Simulation summary

amorphous Ga-Zn oxide (Ga:Zn = 5:1), O atom (bonded to 3 Ga; 3.38 Å from the defect) at interstitial H (charge -1; as a hydroxyl; nearest metals Ga at 2.5 Å, Zn at 2.5 Å, Ga at 2.6 Å, Ga at 2.7 Å and Ga at 2.9 Å)
functional: LAK on r2SCAN geometries
remark: such values missed their lab check; a learned potential made the glass; metals trap two of the electrons
quadrupole coupling C_Q of ¹⁷O: 5.98 MHz

amorphous Ga-Zn mixed oxide with a molar Ga-to-Zn ratio of 2:1, O atom (of a hydroxyl; neighbours Ga at 1.88 Å (which has 5 O), Zn at 2.01 Å (3 O); H at 0.969 Å; 0.97 Å from the defect) at interstitial H (charge -1; as a hydroxyl; nearest metals Ga at 2.4 Å, Zn at 2.5 Å, Zn at 3.1 Å, Ga at 3.1 Å and Zn at 3.2 Å)
functional: r2SCAN
remark: such values missed their lab check; a learned potential made the glass; it may ionize in a larger cell; metals trap two of the electrons
quadrupole coupling C_Q of ¹⁷O: -6.96 MHz
field-gradient asymmetry η: 0.78

amorphous mixed oxide of indium, gallium and zinc in the atomic proportions 2:1:3, O atom (bonded to 2 In and 2 Zn; 2.98 Å from the defect) at an O vacancy holding one H (charge +1; as H on metal; the missing O was bonded to 4 In; nearest metals In at 2.1 Å, In at 2.2 Å, In at 2.4 Å, In at 2.7 Å and Zn at 3.0 Å)
functional: r2SCAN
remark: such values missed their lab check; a learned potential made the glass
quadrupole coupling C_Q of ¹⁷O: 2.89 MHz
field-gradient asymmetry η: 0.49

amorphous In-Zn mixed oxide with a molar In-to-Zn ratio of 1:5, O atom (bonded to 4 Zn; 3.67 Å from the defect) at interstitial H (charge -1; as a hydroxyl; nearest metals Zn at 2.4 Å, Zn at 2.6 Å, Zn at 2.7 Å, Zn at 2.9 Å and Zn at 3.0 Å)
functional: LAK on r2SCAN geometries
remark: such values missed their lab check; a learned potential made the glass; it may ionize in a larger cell; metals trap two of the electrons, and in HSE06 such forms are almost never as stable as charge +1
quadrupole coupling C_Q of ¹⁷O: -3.20 MHz

amorphous mixed oxide of indium, gallium and zinc in the atomic proportions 1:4:1, O atom (bonded to 1 In and 2 Ga; 3.27 Å from the defect) at an O vacancy (charge 0; the missing O was bonded to 1 In, 1 Ga and 2 Zn; nearest metals Zn at 1.7 Å, In at 1.7 Å, Zn at 1.8 Å, Ga at 2.4 Å and Ga at 3.6 Å)
functional: r2SCAN
remark: such values missed their lab check; a learned potential made the glass
quadrupole coupling C_Q of ¹⁷O: 5.17 MHz
field-gradient asymmetry η: 0.35

amorphous In-Ga-Zn oxide (In:Ga:Zn = 1:3:6), O atom (bonded to 2 Ga and 2 Zn at 1.88 to 2.11 Å), defect-free, quenched sample 8
functional: r2SCAN with semicore states
remark: such values missed their lab check; a learned potential made the glass
quadrupole coupling C_Q of ¹⁷O: 1.47 MHz

amorphous mixed oxide of indium, gallium and zinc in the atomic proportions 2:3:1, O atom (bonded to 1 In and 2 Ga; 2.80 Å from the defect) at an O vacancy holding one H (charge +1; as H on metal; the missing O was bonded to 2 Ga and 1 Zn; nearest metals Ga at 1.7 Å, Zn at 2.2 Å, Ga at 2.2 Å, Zn at 2.8 Å and Ga at 3.2 Å)
functional: r2SCAN
remark: such values missed their lab check; a learned potential made the glass; includes a lasting rearrangement of the glass; the sign means little, as η is near 1
quadrupole coupling C_Q of ¹⁷O: -4.11 MHz
field-gradient asymmetry η: 0.90

amorphous mixed oxide of indium, gallium and zinc in the atomic proportions 5:1:6, O atom (bonded to 1 In and 3 Zn; 3.08 Å from the defect) at an O vacancy (charge +2; the missing O was bonded to 2 In and 2 Zn; nearest metals Zn at 2.1 Å, In at 2.2 Å, In at 2.3 Å, Zn at 2.4 Å and Zn at 3.2 Å)
functional: r2SCAN
remark: such values missed their lab check; a learned potential made the glass; the sign means little, as η is near 1
quadrupole coupling C_Q of ¹⁷O: -1.64 MHz
field-gradient asymmetry η: 1

amorphous In-Zn oxide (In:Zn = 2:1), O atom (bonded to 3 In and 1 Zn at 2.03 to 2.20 Å), defect-free, quenched sample 8
functional: LAK on r2SCAN geometries
remark: such values missed their lab check; a learned potential made the glass
quadrupole coupling C_Q of ¹⁷O: -2.52 MHz

amorphous In-Zn mixed oxide with a molar In-to-Zn ratio of 1:2, O atom (bonded to 3 In and 1 Zn; 2.71 Å from the defect) at an O vacancy holding two H (charge +2; as one H on metal and a hydroxyl; the missing O was bonded to 1 In and 3 Zn; nearest metals Zn at 1.7 Å, In at 1.9 Å, Zn at 2.2 Å, Zn at 2.7 Å and In at 3.3 Å)
functional: HSE06 on r2SCAN geometries
remark: such values missed their lab check; a learned potential made the glass; the sign means little, as η is near 1
quadrupole coupling C_Q of ¹⁷O: -2.78 MHz

amorphous Ga-Zn mixed oxide with a molar Ga-to-Zn ratio of 1:2, O atom (bonded to 1 Ga and 2 Zn; 2.76 Å from the defect) at an O vacancy holding two H (charge +2; as one H on metal and a hydroxyl; the missing O was bonded to 1 Ga and 3 Zn; nearest metals Ga at 1.7 Å, Zn at 2.1 Å, Zn at 2.3 Å, Zn at 2.9 Å and Ga at 3.4 Å)
functional: LAK on r2SCAN geometries
remark: such values missed their lab check; a learned potential made the glass
quadrupole coupling C_Q of ¹⁷O: 2.98 MHz

amorphous mixed oxide of indium, gallium and zinc in the atomic proportions 1:1:2, O atom (bonded to 1 In, 1 Ga and 1 Zn; 3.59 Å from the defect) at an O vacancy (charge 0; the missing O was bonded to 1 Ga and 2 Zn; nearest metals Zn at 1.6 Å, Ga at 1.6 Å, Zn at 2.1 Å, Zn at 3.3 Å and Ga at 3.3 Å)
functional: HSE06 on r2SCAN geometries
remark: such values missed their lab check; a learned potential made the glass; includes a lasting rearrangement of the glass
quadrupole coupling C_Q of ¹⁷O: 6.00 MHz

amorphous Ga-Zn oxide (Ga:Zn = 1:1), O atom (bonded to 1 Ga and 3 Zn; 3.36 Å from the defect) at an O vacancy (charge +2; the missing O was bonded to 1 Ga and 2 Zn; nearest metals Zn at 1.9 Å, Ga at 2.4 Å, Zn at 2.4 Å, Ga at 2.7 Å and Zn at 2.8 Å)
functional: HSE06 on r2SCAN geometries
remark: such values missed their lab check; a learned potential made the glass
quadrupole coupling C_Q of ¹⁷O: -1.38 MHz

amorphous In-Ga mixed oxide with a molar In-to-Ga ratio of 3:1, O atom (bonded to 4 In at 2.10 to 2.35 Å), defect-free, melt-quenched sample 7
functional: LAK on r2SCAN geometries
remark: such values missed their lab check; a learned potential made the glass
quadrupole coupling C_Q of ¹⁷O: 2.60 MHz

amorphous In-Ga-Zn oxide (In:Ga:Zn = 3:2:1), O atom (bonded to 2 Ga and 1 Zn; 3.80 Å from the defect) at an O vacancy (charge +2; the missing O was bonded to 2 In, 1 Ga and 1 Zn; nearest metals Ga at 2.0 Å, In at 2.1 Å, Zn at 2.2 Å, In at 2.2 Å and In at 3.4 Å)
functional: r2SCAN
remark: such values missed their lab check; a learned potential made the glass
quadrupole coupling C_Q of ¹⁷O: 5.23 MHz
field-gradient asymmetry η: 0.22

amorphous In-Ga mixed oxide with a molar In-to-Ga ratio of 1:1, O atom (of a hydroxyl; neighbours Ga at 1.87 Å (which has 4 O), In at 2.16 Å (5 O); H at 0.996 Å; 1.0 Å from the defect) at interstitial H (charge +1; as a hydroxyl; nearest metals Ga at 2.3 Å, Ga at 2.5 Å, In at 2.7 Å, In at 2.8 Å and Ga at 3.3 Å)
functional: r2SCAN
remark: such values missed their lab check; a learned potential made the glass; includes a lasting rearrangement of the glass
quadrupole coupling C_Q of ¹⁷O: 6.23 MHz
field-gradient asymmetry η: 0.29

amorphous In-Zn mixed oxide with a molar In-to-Zn ratio of 5:1, O atom (bonded to 2 In and 1 Zn; to 3 In and 1 Zn without the defect; 3.96 Å from the defect) at an O vacancy (charge +2; the missing O was bonded to 2 In and 1 Zn; nearest metals Zn at 2.3 Å, In at 2.5 Å, In at 2.9 Å, Zn at 3.2 Å and In at 3.2 Å)
functional: LAK on r2SCAN geometries
remark: such values missed their lab check; a learned potential made the glass
quadrupole coupling C_Q of ¹⁷O: -3.46 MHz

amorphous InGaZnO4 (cooled at 3 K/ps), O atom (bonded to 1 In and 2 Ga; 3.50 Å from the defect) at an O vacancy holding one H (charge -1; as H on metal; the missing O was bonded to 1 In, 1 Ga and 1 Zn; nearest metals Ga at 1.6 Å, In at 1.9 Å, Zn at 1.9 Å, Ga at 3.2 Å and In at 3.5 Å)
functional: HSE06 on r2SCAN geometries
remark: such values missed their lab check; a learned potential made the glass; metals trap two of the electrons, and in HSE06 such forms are almost never as stable as charge +1; includes a lasting rearrangement of the glass
quadrupole coupling C_Q of ¹⁷O: 4.33 MHz

amorphous In-Ga oxide (In:Ga = 1:2), O atom (bonded to 2 In and 1 Ga; 3.34 Å from the defect) at interstitial H (charge -1; as H on metal; nearest metals Ga at 1.7 Å, In at 1.9 Å, Ga at 3.0 Å, Ga at 3.3 Å and In at 3.3 Å)
functional: r2SCAN
remark: such values missed their lab check; a learned potential made the glass; usually not the lowest form at this charge
quadrupole coupling C_Q of ¹⁷O: 5.56 MHz
field-gradient asymmetry η: 0.46

amorphous In-Zn oxide (In:Zn = 1:1), O atom (bonded to 3 In; 2.97 Å from the defect) at interstitial H (charge -1; as H on metal; nearest metals In at 1.8 Å, In at 2.7 Å, Zn at 2.9 Å, In at 2.9 Å and Zn at 3.5 Å)
functional: r2SCAN
remark: such values missed their lab check; a learned potential made the glass; the structure isn't a minimum in HSE06; usually not the lowest form at this charge
quadrupole coupling C_Q of ¹⁷O: 4.32 MHz
field-gradient asymmetry η: 0.77

amorphous mixed oxide of indium, gallium and zinc in the atomic proportions 1:1:4, O atom (bonded to 4 Zn; 3.47 Å from the defect) at interstitial H (charge -1; as H on metal; nearest metals Zn at 1.6 Å, Zn at 1.8 Å, Zn at 2.7 Å, Zn at 3.0 Å and Ga at 3.1 Å)
functional: r2SCAN
remark: such values missed their lab check; a learned potential made the glass; usually not the lowest form at this charge
quadrupole coupling C_Q of ¹⁷O: 1.64 MHz
field-gradient asymmetry η: 0.88

amorphous In-Ga-Zn oxide (In:Ga:Zn = 1:3:2), O atom (bonded to 3 Ga and 1 Zn; 2.96 Å from the defect) at an O vacancy with one H 2.6 Å away (charge -1; as H on metal; the missing O was bonded to 1 Ga and 3 Zn; the metals nearest to the vacant site are Ga at 1.5 Å, Zn at 1.7 Å, Zn at 1.8 Å, Zn at 3.0 Å and Ga at 3.3 Å)
functional: HSE06 on r2SCAN geometries
remark: such values missed their lab check; a learned potential made the glass; metals trap two of the electrons, and in HSE06 such forms are almost never as stable as charge +1
quadrupole coupling C_Q of ¹⁷O: 3.10 MHz

amorphous In-Ga mixed oxide with a molar In-to-Ga ratio of 1:5, O atom (bonded to 1 In and 2 Ga; 3.60 Å from the defect) at interstitial H (charge -1; as H on metal; nearest metals In at 1.7 Å, Ga at 2.3 Å, Ga at 2.7 Å, Ga at 2.9 Å and Ga at 3.0 Å)
functional: HSE06 on r2SCAN geometries
remark: such values missed their lab check; a learned potential made the glass; usually not the lowest form at this charge; includes a lasting rearrangement of the glass
quadrupole coupling C_Q of ¹⁷O: 5.07 MHz

amorphous Ga-Zn mixed oxide with a molar Ga-to-Zn ratio of 1:5, O atom (bonded to 2 Ga and 1 Zn; 3.64 Å from the defect) at interstitial H (charge -1; as H on metal; nearest metals Zn at 1.6 Å, Zn at 1.7 Å, Ga at 3.3 Å, Zn at 3.4 Å and Zn at 3.5 Å)
functional: HSE06 on r2SCAN geometries
remark: such values missed their lab check; a learned potential made the glass; usually not the lowest form at this charge; includes a lasting rearrangement of the glass; the sign means little, as η is near 1
quadrupole coupling C_Q of ¹⁷O: -5.50 MHz

non-crystalline Ga₂O₃, O atom (bonded to 3 Ga at 1.91 to 1.98 Å), defect-free, melt-quenched sample 6
functional: r2SCAN with semicore states
remark: such values missed their lab check; a learned potential made the glass
quadrupole coupling C_Q of ¹⁷O: 3.89 MHz

amorphous mixed oxide of indium, gallium and zinc in the atomic proportions 2:1:1, O atom (bonded to 2 In and 1 Ga; to 3 In and 1 Ga without the defect; 3.08 Å from the defect) at an O vacancy holding one H (charge +1; as H on metal; the missing O was bonded to 1 In, 2 Ga and 1 Zn; nearest metals Ga at 1.8 Å, Zn at 1.8 Å, In at 2.2 Å, Ga at 2.9 Å and In at 3.7 Å)
functional: LAK on r2SCAN geometries
remark: such values missed their lab check; a learned potential made the glass
quadrupole coupling C_Q of ¹⁷O: 5.21 MHz

amorphous In2O3, O atom (bonded to 4 In at 2.12 to 2.20 Å), defect-free, quenched sample 5
functional: r2SCAN with semicore states
remark: such values missed their lab check; a learned potential made the glass
quadrupole coupling C_Q of ¹⁷O: -2.31 MHz

amorphous In-Zn mixed oxide with a molar In-to-Zn ratio of 1:3, O atom (bonded to 1 In and 3 Zn; to 1 In and 2 Zn without the defect; 2.72 Å from the defect) at an O vacancy (charge 0; the missing O was bonded to 4 Zn; nearest metals Zn at 1.2 Å, Zn at 1.5 Å, Zn at 2.6 Å, Zn at 3.0 Å and Zn at 3.0 Å)
functional: LAK on r2SCAN geometries
remark: such values missed their lab check; a learned potential made the glass; it may ionize in a larger cell; includes a lasting rearrangement of the glass
quadrupole coupling C_Q of ¹⁷O: 1.79 MHz

amorphous In-Ga mixed oxide with a molar In-to-Ga ratio of 2:1, O atom (bonded to 2 In and 1 Ga; 2.56 Å from the defect) at an O vacancy with one H 4.4 Å away (charge +1; as H on metal; the missing O was bonded to 1 In and 2 Ga; the metals nearest to the vacant site are Ga at 2.1 Å, Ga at 2.5 Å, In at 2.7 Å, In at 3.1 Å and Ga at 3.2 Å)
functional: LAK on r2SCAN geometries
remark: such values missed their lab check; a learned potential made the glass
quadrupole coupling C_Q of ¹⁷O: 4.53 MHz

amorphous In-Ga-Zn oxide (In:Ga:Zn = 2:1:2), O atom (bonded to 2 In, 1 Ga and 1 Zn; 3.11 Å from the defect) at an O vacancy holding one H (charge +1; as H on metal; the missing O was bonded to 2 In and 1 Zn; nearest metals In at 2.0 Å, Zn at 2.1 Å, In at 2.1 Å, Zn at 2.9 Å and Ga at 3.6 Å)
functional: r2SCAN
remark: such values missed their lab check; a learned potential made the glass
quadrupole coupling C_Q of ¹⁷O: 3.87 MHz
field-gradient asymmetry η: 0.70